DFT results

* HfSiSe (P4/nmm), (100) surface, 3.6 Å film: revPBE electron affinity 4.8 eV
* galena (PbS) (Fm-3m), (110) face, 12.5 Å film: GGA-PBE electron affinity 3.4 eV [measured: PbS (Fm-3m): electron affinity 4.6 eV (300 K)]
* 3R-WS₂, 2D form, 2 layers: PBE+D3(BJ) (remark: doubtful) electron affinity 3.9 eV
* CsAg₃S₂ (100) (C2/m), 21.9 Å film: PBE+D4 electron affinity 3.5 eV
* β-PtI₂ (010) (P2₁/c), 17.0 Å film: GGA-PBEsol electron affinity 5.0 eV
* wurtzite CdS (P63mc), (11-20) surface, 4.1 Å film: HSE06@PBE electron affinity 3.5 eV [measured: CdS (P63mc): electron affinity 4.5 eV (n-type)]
* AlInGa₁₀Te₁₀Se₂, 2D form: r²SCAN (remark: doubtful) electron affinity 3.8 eV
* β-Ge₃N₄ (0001), 7.8 Å film: GGA-PBE electron affinity 5.3 eV
* ordered In₀.₅Ga₀.₅As (11-20) (P3m1), 8.4 Å film: RPBE electron affinity 3.9 eV
* MoSTe, sheet: HSE06@PBE (remark: doubtful) electron affinity 4.5 eV
* monoclinic As₂Se₃ (P2₁/c), 2D form, 2 layers: PBE0@PBE electron affinity 3.2 eV
* layered hexagonal AlN (0001) (P6₃/mmc), 6.3 Å film: HSE06@PBE electron affinity 1.9 eV [measured: AlN (wurtzite, P63mc): electron affinity 1.9 eV (298 K)]
* ordered AlSe₀.₅S₀.₅ (P6₃mc), 2D form, 1 layer: PBEsol+D3(BJ) (remark: doubtful) electron affinity 4.1 eV
* Ba₃GaN₃, (0001) surface slab, about 8 Å thick (on the ordered crystal's own axes), with Al for the outermost Ga: GGA-PBEsol electron affinity 2.3 eV
* KAgSb₂S₄ (100) (C2), 10.2 Å film: GGA-PBEsol electron affinity 3.7 eV
* SnGeSTe (010) (Cm), 4.2 Å film: GGA-PBE electron affinity 3.8 eV
* tetradymite-type Sb2SeTe2 (R-3m), sheet, 2 layers: revPBE+D3 electron affinity 4.3 eV
* Hf₂Zr₂Te₃Se₃S₂, 2D form: GGA-PBE electron affinity 5.0 eV
* cubic BAs (110) (F-43m), 15.3 Å film: GGA-PBE electron affinity 4.8 eV
* AlIn5As6 (Cm), (010) surface, 12.7 Å film: GGA-PBEsol electron affinity 4.2 eV
* ordered GeS₀.₅Se₀.₅ (P2₁/m), 2D form, 3 layers: DFT-LDA electron affinity 3.8 eV
* CuPt-ordered InGaSb2 (R3m), (11-20) surface, 4.5 Å film: GGA-PBE electron affinity 3.8 eV
* ordered GaTe₀.₅Se₀.₅ (P3m1), 2D form, 1 layer: PBEsol+D3(BJ) (remark: doubtful) electron affinity 3.7 eV
* Pt4S4TeSe3, sheet: DFT-LDA (remark: doubtful) electron affinity 5.2 eV
* WO₂Br₂ (Pmma), 2D form, 1 layer: rev-vdW-DF2 electron affinity 6.3 eV
* MgZn₂S₂Se (11-20) (P3m1), 4.0 Å film: GGA-PBE electron affinity 3.4 eV
* ordered Si₀.₅Ge₀.₂₅Sn₀.₂₅ (11-20) (R3m), 8.2 Å film, hydrogen-capped: GGA-PBE electron affinity 3.5 eV
* Sb2Te3 (R-3m), sheet, 2 layers: PBE+D3 electron affinity 4.3 eV
* ordered Mg₀.₇₅Zn₀.₂₅O (010) (C2/m), 7.5 Å film: GGA-PBEsol electron affinity 3.3 eV
* Rh₂O₃ (0001) (R-3c), 9.4 Å film: WC electron affinity 4.5 eV
* Si₂CGe (11-20) (P3m1), 6.8 Å film: GGA-PBEsol electron affinity 4.4 eV
* InGaAl2Sb4 (Cm), (010) surface, 11.0 Å film: PBE+D3 electron affinity 4.0 eV